Computed values

C26H12Br4FeO2S12 in C2/c (+2% biaxial strain in the (001) plane) was studied in DFT-r2SCAN, where its magnetic moment equals 0.09 μB/atom. CoCu2 in P-3m1 (+1.5% biaxial strain in the (0001) plane) was studied in DFT-r2SCAN, where its magnetic moment equals 0.59 μB/atom. Ca4RuO6 in R-3c (-0.8% uniaxial strain along [0001]) was studied in DFT-r2SCAN, where its magnetic moment equals 0.18 μB/atom. Within DFT-PBEsol, D019 Fe$_{3}$Ge (↑↓↑↓ spin order) is found to have a magnetic moment of 0.00 μB/atom. As measured, Fe3Ge (Ni3Sn type, P63/mmc) has a saturation moment per atom of 1.43 μB. RhCo$_{4}$ in I4/m, no. 87 was studied in DFT-r2SCAN, where its magnetic moment equals 1.67 μB/atom. Within r2SCAN+rVV10, ReTe2Cl12 in P-1 (+2.4% uniaxial strain along [001], other dimensions held) is found to have a magnetic moment of 0.20 μB/atom. Within PBEsol+SOC, C$_{14}$H$_{24}$N$_{2}$NiO$_{15}$P$_{4}$ in C2/c, no. 15 (at 1.5 GPa) is found to have a magnetic moment of 0.03 μB/atom. Within AM05, MnNi$_{3}$ in P6$_{3}$/mmc, no. 194 is found to have a magnetic moment of 1.11 μB/atom. In the lab, MnNi3 (Cu3Au type (L1_2), Pm-3m) shows a saturation moment per atom of 1.02 μB. Within DFT-r2SCAN, SmCoSn in P4/nmm, no. 129 is found to have a magnetic moment of 2.39 μB/atom. Within DFT-r2SCAN, RbCrVCl$_{6}$ in P$\bar{3}$1c, no. 163 ((0001) biaxial strain, ε$_{∥}$ = +1.5%, ε$_{⊥}$ = 0) is found to have a magnetic moment of 0.67 μB/atom. Within OFR2, TaCo2Al in Fm-3m (-2% biaxial strain in the (110) plane) is found to have a magnetic moment of 0.50 μB/atom. Measurements on unstrained TaCo2Al (L2_1, Fm-3m) find a saturation moment per atom of 0.375 μB. ZrMnGe in I4/mmm, no. 139 (+2.25% [001] uniaxial strain, lateral dimensions fixed) was studied in DFT-PBEsol, where its magnetic moment equals 0.61 μB/atom. Within r2SCAN-L, CrZn$_{3}$Se$_{4}$ in P$\bar{4}$3m, no. 215 (moments aligned ferromagnetically) is found to have a magnetic moment of 0.50 μB/atom. La$_{2}$NiO$_{4}$ in I4/mmm, no. 139 (+4.5% uniaxial deformation along [001]) was studied in rMS-RPBEl (remark: not the ground state), where its magnetic moment equals 0.26 μB/atom. MoPt$_{3}$ in Pm$\bar{3}$m, no. 221 ((001)-plane biaxial strain: -0.75%) was studied in DFT-PBEsol, where its magnetic moment equals 0.40 μB/atom. Within DFT-r2SCAN, OsTlBr6 in R-3m (-0.75% uniaxial strain along [11-20]) is found to have a magnetic moment of 0.00 μB/atom.